First-principles data

- rhombohedral barium titanium oxide, interstitial Mo atom: r²SCAN closest molybdenum–oxygen distance, charge state +2 2.03 Å, closest molybdenum–oxygen distance, charge state +1 2.07 Å